Computed values

We ran r²SCAN on Cr7 Te8 (space group C2/m) and found that its absolute value of the spin moment μS at the Te site (SOC included) is 0.18 μB and its net spin moment μS from a spin-orbit calculation is 26.05 μB per formula unit.
We ran r²SCAN on B4 Ir5 Ru1 (space group C2/m) and found that its V/N is 11.6 Å3/atom.
When Au1 Sn1 V6 (space group Pm-3) is calculated with r²SCAN, the G is 72.1 GPa, the elastic modulus is 183 GPa, the ν is 0.27, the calculated density is 8.48 g/cc, the bulk modulus is 132 GPa and the universal elastic anisotropy (AU) is 0.24.
We ran r²SCAN on Al1 Lu1 Ni1 (space group P-62m) (remark: metallic, and in good metals electrons carry most of the heat) and found that its electronic thermal conductivity from the Wiedemann–Franz law at room temperature is 27 W/(m K), its bulk-to-shear modulus ratio is 2.90, its longitudinal sound velocity vL is 4.33 km s⁻¹, its shear wave velocity is 2.10 km s⁻¹, its mean acoustic wave velocity is 2.36 km s⁻¹, its Debye temperature θD is 274 K and its minimum lattice thermal conductivity is 0.72 W/(m K). Measurements on Al1 Lu1 Ni1 (P-62m) find a Debye temperature of 247 K (calorimetric, heat capacity).
When Cr1 Er1 O4 (space group I4122) is calculated with r2SCAN+U, the bulk-to-shear modulus ratio is 2.71, the longitudinal sound velocity vL is 6.01 km s⁻¹, the shear wave velocity is 2.99 km s⁻¹, the mean acoustic wave velocity is 3.36 km s⁻¹, the Debye temperature θD is 427 K and the minimum lattice thermal conductivity is 1.2 W/(m K).
We ran r²SCAN on NiCu3 (space group R-3m) and found that its DOS at the Fermi level is 0.47 per eV per atom.
We ran r²SCAN on Ni2 Sn1 Tb2 (space group P4/mbm) and found that its DOS at the Fermi level is 0.55 per eV per atom.
When Pd2Al5 (space group C2/c) is calculated with r²SCAN, the V/N is 15.9 Å3/atom.